First-principles data

According to HISS, an O vacancy near the interface of a Hf<sub>0.5</sub>Zr<sub>0.5</sub>O<sub>2</sub> and SiO<sub>2</sub> bilayer on Si(001), Hf<sub>0.5</sub>Zr<sub>0.5</sub>O<sub>2</sub> outermost (2.8 Å into the amorphous Hf0.5Zr0.5O2 from interface 3, the second interface of SiO2 with Hf0.5Zr0.5O2, at a site bonded to 1 Hf + 3 Zr, Fermi level at the VBM of Si, against O2 molecules) (remark: one site in one model; not checked against measurements) has a defect formation energy E<sub>f</sub> for q = +1 of 6.00 eV and a defect formation energy E<sub>f</sub> for q = 0 of 6.49 eV.
According to RPBE//rev-vdW-DF2, CH<sub>2</sub>C(O)CHC(CH<sub>2</sub>)O adsorbed on the Rh(211) surface (remark: the same calculation in rev-vdW-DF2 missed its lab check) has a formation energy taking CH<sub>4</sub>(g), H<sub>2</sub>O(g) and H<sub>2</sub>(g) as reference states of 6.92 eV.
At the r2SCAN+rVV10//rev-vdW-DF2 level, Al(CH<sub>3</sub>)(ads) on (Al,Ni)-terminated NiAl(110) with Cl preadsorbed at 7.5 nm⁻² (slab area 0.94 × 10⁻¹⁴ cm² per cell) (remark: the same calculation in rev-vdW-DF2 missed its lab check on clean surfaces) shows a formation energy E<sub>f</sub> with respect to solid aluminum and gaseous CH<sub>4</sub> and H<sub>2</sub> of -0.98 eV and an adsorption energy relative to that on the clean surface (positive = destabilized) of -0.59 eV.
According to r2SCAN+rVV10//rev-vdW-DF2, Ti(cyclo[CCHCHCHCHCH]) adsorbed on Si-terminated C54-TiSi2(111) (remark: the same calculation in rev-vdW-DF2 missed its lab check) has a formation energy E<sub>f</sub> with respect to solid titanium and gaseous CH<sub>4</sub> and H<sub>2</sub> of 5.75 eV.
According to r2SCAN+rVV10//rev-vdW-DF2, CHOH adsorbed on the Ir(111) surface (remark: the same calculation in rev-vdW-DF2 missed its lab check) has a formation energy taking CH<sub>4</sub>(g), H<sub>2</sub>O(g) and H<sub>2</sub>(g) as reference states of 0.97 eV.
At the RPBE//rev-vdW-DF2 level, SiH adsorbed on the Mo(110) surface (remark: the same calculation in rev-vdW-DF2 missed its lab check) shows a formation energy (reference species: SiH<sub>4</sub>(g), H<sub>2</sub>(g)) of -1.20 eV.
According to HSE06 (relaxed in HSE06), low-density a-InGaZnO<sub>4</sub> containing one V_O, ρ = 4.75 g cm⁻³ (averaged over sites, Fermi level at E<sub>C</sub>, chemical potential from ½O<sub>2</sub>) (remark: a learned potential made the glass; not checked against measurements) has an E^f (q = +2) of 4.21 eV and an E^f (q = 0) of 3.25 eV.
At the DFT-r2SCAN level, F on O's site in amorphous In-Ga oxide (In:Ga = 1:2) (at an O site originally bonded to Ga at 1.78 Å, In at 2.05 Å, In at 2.12 Å, Fermi level at the conduction band minimum, against ½F2 and ½O2) (remark: a learned potential made the glass; not checked against measurements; one site in one model) shows an E^f (q = +1) of -0.83 eV.
According to DFT-r2SCAN, H_i near the SiO<sub>2</sub>/Si<sub>0.75</sub>Ge<sub>0.25</sub>(001) interface, Si<sub>0.75</sub>Ge<sub>0.25</sub> strained to Si (5.6 Å into the amorphous SiO2 from interface 1, bonded to 1 O at charge +1, bonded to 1 Si at charge -1, Fermi level at the VBM of Si0.75Ge0.25, against H2 molecules) (remark: one site in one model; its depth differs with its charge; not checked against measurements) has a defect formation energy E<sub>f</sub> for q = -1 of 2.17 eV.
According to DFT-HSE06, N on O's site in amorphous In-Ga-Zn oxide (In:Ga:Zn = 1:4:1) (at an O site originally bonded to Ga at 1.83 Å, Ga at 1.92 Å, Ga at 2.15 Å, Fermi level at the conduction band minimum, against ½N2 and ½O2) (remark: a learned potential made the glass; not checked against measurements, and a related check on crystals missed; one site in one model; includes a lasting rearrangement of the glass) has an E^f (q = +1) of 5.55 eV.
According to optB88-vdW//rev-vdW-DF2, RuO adsorbed on Ru(0001) precovered with 13.8 Zn per nm² (1.02 nm² cell) (remark: the same calculation in rev-vdW-DF2 missed its lab check on clean surfaces) has a formation energy E<sub>f</sub> with respect to solid ruthenium and gaseous H<sub>2</sub>O and H<sub>2</sub> of -0.10 eV and an adsorption energy relative to that on the clean surface (positive = destabilized) of -1.18 eV.
According to RPBE//rev-vdW-DF2, SiH<sub>3</sub>* on Si-terminated tetragonal MoSi<sub>2</sub>(112) with O* preadsorbed at 7.3 nm⁻² (slab area 1.24 × 10⁻¹⁴ cm² per cell) (remark: the same calculation in rev-vdW-DF2 missed its lab check on clean surfaces; the surface itself rearranges; the layer rearranges into a lower form than its reference; the layer has a lower arrangement that the search missed; may include a further rebuilding of the surface) has a formation energy (reference species: SiH<sub>4</sub>(g), H<sub>2</sub>(g)) of -0.69 eV and an adsorption energy relative to that on the clean surface (positive = destabilized) of -0.17 eV.
At the HSE06 (relaxed in HSE06) level, oxygen vacancy in 2:3:1 amorphous In-Ga-Zn oxide (In:Ga:Zn cation ratio) (averaged over sites, Fermi level at E<sub>C</sub>, chemical potential from ½O<sub>2</sub>) (remark: a learned potential made the glass; not checked against measurements; some of its traps are shallow in r2SCAN, and may ionise in a larger cell) shows an E^f (q = 0) of 3.46 eV.
According to DFT-HSE06, F on O's site in amorphous In-Ga oxide (In:Ga = 2:1) (at an O site originally bonded to In at 2.16 Å, In at 2.17 Å, In at 2.25 Å, In at 2.30 Å, Fermi level at the conduction band minimum, against ½F2 and ½O2) (remark: a learned potential made the glass; not checked against measurements; one site in one model; may include the glass's own relaxation) has an E^f (q = +1) of -1.26 eV.
At the RPBE//rev-vdW-DF2 level, Mo(N(CH3)2) adsorbed on Mo/N-terminated β-Mo2N(001) (remark: the same calculation in rev-vdW-DF2 missed its lab check) shows a formation energy taking Mo(s), CH<sub>4</sub>(g), NH<sub>3</sub>(g) and H<sub>2</sub>(g) as the reference states of 3.60 eV.
According to DFT-HSE06, interstitial F in amorphous In-Zn oxide (In:Zn = 1:3) (at a site where it rests at charge -1 as a fluoride ion, with F bonded to In at 2.15 Å, Zn at 2.16 Å, Zn at 2.24 Å, Fermi level at the conduction band minimum, against ½F2) (remark: a learned potential made the glass; not checked against measurements; one site in one model) has an E^f (q = -1) of -2.82 eV.